Within r²SCAN+SOC, the (001) surface of RuGeSi in P4/nmm (10.7 Å film) is found to have a surface energy γ of 1.15 J/m^2.
Within PET-OMat-S (machine-learned potential), a (010) slab of monoclinic Ba2CN2Br2 in C2/m (11.5-Å-thick slab) is found to have a surface energy γ of 0.29 J/m^2.
A (10-11) slab of rhombohedral Ag4Au in R-3m (4.9-Å-thick slab) was studied in DFT (r2SCAN), where its surface energy γ equals 1.00 J/m^2.
Within MS-PBEl, a (10-11) slab of hexagonal yttrium disilicide in P6/mmm (15.7-Å-thick slab) (remark: doubtful: it includes the strain energy of another functional's geometry) is found to have a surface energy γ of 0.53 J/m^2.
Within DFT (r2SCAN), a (110) slab of tetragonal Pd5Zr3 in P4/mmm (4.9-Å-thick slab) is found to have a surface energy γ of 1.53 J/m^2.
A (10-10) slab of hexagonal Al3Cu2NiZr3 in P-62m (5.6-Å-thick slab) was studied in DFT (r2SCAN), where its surface energy γ equals 2.18 J/m^2.
Within DFT (r2SCAN), the (110) surface of Cs2NaTiF6 in Fm-3m (9.3 Å film) (remark: doubtful: the reference from which the result counts may be unsound) is found to have a surface energy γ of 0.26 J/m^2.
A (010) slab of orthorhombic Ni3RhSi2 in Pmc21 (13.8-Å-thick slab) was studied in DFT (LDA) (remark: doubtful: it includes the strain energy of another functional's geometry), where its surface energy γ equals 2.74 J/m^2.
A (101) slab of tetragonal AuNb8 in I4/mmm (6.4-Å-thick slab) was studied in hybrid DFT (HSE06) (remark: doubtful: it includes the strain energy of another functional's geometry), where its surface energy γ equals 2.54 J/m^2.
Within r²SCAN+D3(BJ)-ATM+SOC, a (11-20) slab of rhombohedral ordered Cd0.75Zn0.25S0.25Te0.75 in R3m (6.6-Å-thick slab) (remark: doubtful: it includes the strain energy of another functional's geometry) is found to have a surface energy γ of 0.38 J/m^2.
A (001) slab of orthorhombic Sc2SbSe in Pmmn (13.8-Å-thick slab) was studied in DFT (PBEsol), where its surface energy γ equals 1.07 J/m^2.
Within rev-vdW-DF2, a (110) slab of cubic TaCs2Br6 in Fm-3m (3.8-Å-thick slab) (remark: doubtful: it includes the strain energy of another functional's geometry) is found to have a surface energy γ of 0.21 J/m^2.
Within DFT (r2SCAN), a (100) slab of orthorhombic ordered Mg0.5Cd0.5O in Pmmn (9.4-Å-thick slab) is found to have a surface energy γ of 1.78 J/m^2.
A (10-10) slab of hexagonal Pd2RhY3Mg3 in P-62m (12.6-Å-thick slab) was studied in optPBE-vdW (remark: doubtful: it includes the strain energy of another functional's geometry), where its surface energy γ equals 1.18 J/m^2.
A (11-20) slab of rhombohedral ordered Cd0.8Hg0.2S0.4Se0.6 in R3m (8.5-Å-thick slab) was studied in DFT (PBEsol), where its surface energy γ equals 0.31 J/m^2.
Within r²SCAN+rVV10, the (10-10) surface of Ni5Si in P-62m (14.7 Å film) (remark: doubtful: it includes the strain energy of another functional's geometry) is found to have a surface energy γ of 2.96 J/m^2.
A (001) slab of orthorhombic NiCo5Mn6 in Immm (12.0-Å-thick slab) was studied in DFT (PBEsol), where its surface energy γ equals 2.76 J/m^2.
The (110) surface of MnGaB in Cmmm (5.5 Å film) was studied in DFT (PBEsol), where its surface energy γ equals 2.23 J/m^2.
Within vdW-DF-cx, the (11-20) surface of CrWN2 in R3m (8.5 Å film) (remark: not the ground state; doubtful: it includes the strain energy of another functional's geometry) is found to have a surface energy γ of 2.74 J/m^2.
Within HISS, a (100) slab of RhInO3 perovskite (8.1-Å-thick slab) (remark: doubtful: it includes the strain energy of another functional's geometry) is found to have a surface energy γ of 1.86 J/m^2.
Within DFT (r2SCAN), a (100) slab of tetragonal AuScBa in P4/nmm (7.2-Å-thick slab) is found to have a surface energy γ of 0.76 J/m^2.
A (010) slab of laurionite-type HPbOI (4.2-Å-thick slab) was studied in DFT (r2SCAN), where its surface energy γ equals 0.20 J/m^2.
A (110) slab of tetragonal RuW4Ta5 in P4/mmm (6.8-Å-thick slab) was studied in rev-vdW-DF2 (remark: doubtful: it includes the strain energy of another functional's geometry), where its surface energy γ equals 3.28 J/m^2.
A (11-20) slab of trigonal ordered Cd0.5Hg0.5S in P3m1 (10.4-Å-thick slab) was studied in hybrid DFT (HSE06) (remark: doubtful: it includes the strain energy of another functional's geometry), where its surface energy γ equals 0.27 J/m^2.
The (010) surface of Sb2Se3 in P21/m (6.0 Å film) was studied in PET-OMat-S (machine-learned potential), where its surface energy γ equals 0.32 J/m^2.
Within hybrid DFT (HSE06), the (010) surface of Ba2Cu2BiS5 in C2/m (6.0 Å film) (remark: doubtful: it includes the strain energy of another functional's geometry) is found to have a surface energy γ of 0.60 J/m^2.
Within MACE-MPA-0 (machine-learned potential), a (010) slab of monoclinic Sn2AgNi3Sb in Cm (10.3-Å-thick slab) is found to have a surface energy γ of 0.85 J/m^2.
A (001) slab of orthorhombic Sn2PbS2Se in Cmc21 (8.8-Å-thick slab) was studied in DFT (r2SCAN) (remark: doubtful: it includes the strain energy of another functional's geometry), where its surface energy γ equals 0.14 J/m^2.
Within DFT (PBEsol), a (100) slab of tetragonal MnGe4Se5 in I4 (8.7-Å-thick slab) is found to have a surface energy γ of 0.38 J/m^2.
Within WC, a (100) slab of orthorhombic Pt3Ti3Ge2Si in Imm2 (6.2-Å-thick slab) (remark: doubtful: it includes the strain energy of another functional's geometry) is found to have a surface energy γ of 2.28 J/m^2.
Within DFT (r2SCAN), a (010) slab of monoclinic Cu4Ca3Si2 in C2/m (8.0-Å-thick slab) is found to have a surface energy γ of 1.14 J/m^2.
The (010) surface of HfMoN2 in Pnma (6.0 Å film) was studied in r²SCAN+SOC (remark: doubtful: it includes the strain energy of another functional's geometry), where its surface energy γ equals 2.38 J/m^2.